First-principles data

## platinum niobium sulfide (PtNb2S6) (C2/m, monoclinic)
r2SCAN+D3(BJ) results
average of the 3 shortest interatomic distances from the S site: 2.449 angstrom